First-principles data

Calculations on the (011) Co₂CuGe₂ surface in Pmma with r2SCAN yield a surface energy of 1.53 J/m².